Simulation summary

* Si(001)-(2×1):Br surface, apart from the reacting sites, reaction Si2H6(g) → SiH3* + SiH3* (dissociative adsorption) at the two atoms of one dimer (bare Si and bare Si), 2.36 nm² cell: transition-state theory on HSE06-D3(BJ)//r²SCAN+rVV10 (remark: r2SCAN+rVV10 missed its lab check on barriers) common logarithm of the rate constant in s⁻¹ for the adsorbed reactant to cross the barrier at 800 °C 8.9, common logarithm of the rate constant in s⁻¹ for the adsorbed reactant to cross the barrier at 1000 °C 9.4
* clean Si(001)-2x1, Ge top layer, reaction C (second layer) + Ge (top layer) → C (top layer) + Ge (second layer) (direct exchange between the top two layers; the two bonded atoms swap places directly, with no adatom or vacancy to help), 2.36 nm² cell: transition-state theory on RPBE//r²SCAN+rVV10 (remark: not checked against measurements) log10(k/s⁻¹) at 400 °C -2.8, log10(k/s⁻¹) at 600 °C 1.0, log10(k/s⁻¹) at 800 °C 3.4, log10(k/s⁻¹) at 1000 °C 5.0
* Ge(110), with one H on each top Ge atom, etch step (*Ge)(*GeH)2GeF + HF(g) + H2O(g) → (*Ge)(*GeH)GeF2 + *GeH2 + H2O(g) (HF breaking the Ge-Ge chain bond, with H2O as the proton's relay), 1.36 nm² cell: transition-state theory on HSE06-D3(BJ)//r²SCAN+rVV10 with a ωB97M-V cluster correction (remark: r2SCAN+rVV10 missed its lab check on barriers) log10 of the rate constant in s⁻¹ for passage from the adsorbed state through the TS at 25 °C -30.8, log10 of the rate constant in s⁻¹ for passage from the adsorbed state through the TS at 250 °C -12.6, log10 of the rate constant in s⁻¹ for passage from the adsorbed state through the TS at 600 °C -2.8
* H/Si(110) surface, H-covered everywhere but the reaction site, reaction I* + H* → HI(g) (recombinative desorption) at two bonded surface atoms (Ge-I and Ge-H), 1.25 nm² cell: transition-state theory on HSE06-D3(BJ)//r²SCAN+rVV10 with a ωB97M-V cluster correction (remark: r2SCAN+rVV10 missed its lab check on barriers; the products lie above the transition state) log10(k/s⁻¹) at 400 °C -2.3, log10(k/s⁻¹) at 600 °C 1.3, log10(k/s⁻¹) at 800 °C 3.6, log10(k/s⁻¹) at 1000 °C 5.2
* α-cristobalite SiO2(101) with 4.9 single silanols per nm², etch step (*O)3ZrF + HCl(g) → (*O)2ZrClF···*OH (HCl adding across the Zr-O back bond; Zr in place of the reacting Si atom), 1.63 nm² cell: transition-state theory on r²SCAN+rVV10 (remark: this method missed its lab check on barriers; a lower adsorbed state, with the proton already passed, may exist) log10 of the rate constant in s⁻¹ for passage from the adsorbed state through the TS at 25 °C 9.1, log10 of the rate constant in s⁻¹ for passage from the adsorbed state through the TS at 250 °C 10.3, log10 of the rate constant in s⁻¹ for passage from the adsorbed state through the TS at 600 °C 11.0
* hydroxylated α-Al2O3(0001), with 15.3 bridging OH per nm², reaction O-AlMe2* + H2O → O-AlMe(OH)* + CH4 (co-reactant's ligand exchange; following O-H* + AlMe3 → O-AlMe2* + CH4; the grafted Al is bonded to one O and one OH of the surface), 1.37 nm² cell: transition-state theory on HSE06-D3(BJ)//r²SCAN+rVV10 (remark: r2SCAN+rVV10 missed its lab check on barriers) common logarithm of the rate constant in s⁻¹ for the adsorbed reactant to cross the barrier at 300 °C 6.9, common logarithm of the rate constant in s⁻¹ for the adsorbed reactant to cross the barrier at 400 °C 7.6
* hydroxylated β-Ga2O3(010), with 5.8 terminal OH and 5.8 bridging OH per nm², reaction O-H* + O-Sn(NMe2)3* → (O)2Sn(NMe2)2* + HNMe2 (later ligand exchange; following O-H* + Sn(NMe2)4 → O-Sn(NMe2)3* + HNMe2; the grafted Sn is bonded to one O and one OH of the surface), 1.37 nm² cell: transition-state theory on rev-vdW-DF2//r²SCAN+rVV10 (remark: r2SCAN+rVV10 missed its lab check on barriers; a higher saddle may lie on the way; the products lie above the transition state) log10 k (s⁻¹) for barrier crossing from the initial state of the path, 100 °C 10.6, log10 k (s⁻¹) for barrier crossing from the initial state of the path, 200 °C 11.0, log10 k (s⁻¹) for barrier crossing from the initial state of the path, 300 °C 11.3, log10 k (s⁻¹) for barrier crossing from the initial state of the path, 400 °C 11.4